Task: estimate the r²SCAN+rVV10 result for Rb$_3$Ca$_2$MgCl$_9$ [P-3m1].
Answer: energy above hull 12 meV/atom, cohesive energy 3.89 eV/atom and density 2.67 g/cm³